Calculated properties

Task: estimate the r2SCAN result for Sb replacing Si at the (114)[1$\bar{1}$0] STGB in C11b WSi$_{2}$ (ground-state solute position, one solute per 0.82 nm² of boundary).
Answer: shortest Sb-W distance from the solute 2.60 Å, shortest Sb-Si distance from the solute 2.75 Å, net Bader charge of the Sb solute -0.07 e and Voronoi volume of the Sb solute 15.9 Å^3